At the r²SCAN+rVV10 level, the (001) surface of K4Pd2PoSe2S (Cm) shows an E_surf of 0.32 J m⁻². According to DFT-r2SCAN, KZnAs(112̄3) surface (P6₃/mmc, No. 194) has an E_surf of 0.50 J m⁻². According to r²SCAN+rVV10, La₂ThO₄Te(1 0 2) surface (P4/mmm, No. 123) has an E_surf of 0.91 J m⁻². At the r²SCAN+rVV10 level, Cs₂Sn₂Te₅(0 0 1) surface (C2/c, No. 15) shows an E_surf of 0.22 J m⁻². At the DFT-r2SCAN level, BeSiB₂P₄(1 1 4) surface (I4̄, No. 82) (remark: may be polar) shows an E_surf of 1.68 J m⁻². According to DFT-r2SCAN, the (102) surface of Be2ZrGeN4 (I-42m) has an E_surf of 1.74 J m⁻². At the DFT-r2SCAN level, Sn₃W₂O₉(1 1 1) surface (P2₁3, No. 198) shows an E_surf of 0.29 J m⁻². At the DFT-r2SCAN level, CdTiN₂(1 0 0) surface (Pna2₁, No. 33) shows an E_surf of 1.58 J m⁻². According to DFT-r2SCAN, YMg₅Al₉C₁₀(5 1 2̄) surface (Cm, No. 8) (remark: may be polar) has an E_surf of 1.82 J m⁻². According to r²SCAN+rVV10, NF₃(1 1 1) surface (I4̄3m, No. 217) has an E_surf of 0.07 J m⁻². According to DFT-r2SCAN, VW₇(3 2 1) surface (Im3̄m, No. 229) has an E_surf of 3.84 J m⁻². According to DFT-r2SCAN, Sr₂CeO₄(1 0 0) surface (Pnma, No. 62) has an E_surf of 0.61 J m⁻². According to DFT-r2SCAN, Hf₃Zr₃N₈(0 2 1) surface (Pmmn, No. 59) (remark: may be polar) has an E_surf of 1.94 J m⁻². At the DFT-r2SCAN level, Ag₂AlBSe₄(1 0 1) surface (I4̄, No. 82) shows an E_surf of 0.29 J m⁻². According to DFT-r2SCAN, the (001) surface of Pr2Fe2O3Te2 (I4/mmm) (remark: may be polar) has an E_surf of 1.18 J m⁻². At the DFT-r2SCAN level, Hf₃C₂N(011̄3) surface (P3̄m1, No. 164) shows an E_surf of 2.17 J m⁻². According to DFT-PBEsol, Ti₃Re₆Al(1 1 5) surface (Amm2, No. 38) has an E_surf of 3.13 J m⁻². According to DFT-r2SCAN, the (102) surface of Sr2Br3F13 (P-1) (remark: perhaps lowered by a distortion) has an E_surf of 0.17 J m⁻². According to r²SCAN+U, Zn₁₀Ni₃O₁₆(3 1 0) surface (C2/m, No. 12) (spin-restricted) has an E_surf of 1.10 J m⁻². According to DFT-r2SCAN, the (101) surface of CuPN2 (I-42d) (remark: may be polar) has an E_surf of 1.77 J m⁻². According to DFT-r2SCAN, the (100) surface of CsLiGa2S2Br4 (P1) has an E_surf of 0.12 J m⁻². At the r²SCAN+rVV10 level, CuSi₂P₃(0001) surface (P3₁, No. 144) (remark: may be polar) shows an E_surf of 1.13 J m⁻². According to r²SCAN+rVV10, the (103) surface of HgZnGeS4 (I-4) (remark: may be polar) has an E_surf of 0.62 J m⁻². According to r²SCAN+rVV10, the (11-26) surface of AgBi3 (R-3m) has an E_surf of 0.57 J m⁻².